First-principles data

According to r2SCAN meta-GGA, Li on Ga's site next to interstitial Li in wurtzite GaN (space group P63mc) (charge -1, Cs symmetry, local vibrational mode: the 3rd highest of 9 found about its light atoms, mostly of atoms other than the defect's Li and Li, in a phonon gap) (remark: further local modes may be missing) has a squared amplitude of the normalised mass-weighted eigenvector on one N atom at a distance of 2.06 Å from the defect Li of 0.31, a squared amplitude of the normalised mass-weighted eigenvector on one N atom at a distance of 2.07 Å from the defect Li of 0.28, a squared amplitude of the normalised mass-weighted eigenvector on one N atom at a distance of 1.90 Å from the defect Li of 0.13 and a proportion of the vibrational mode's kinetic energy carried by the defect Li with the smaller separation from its closest N of 0.03.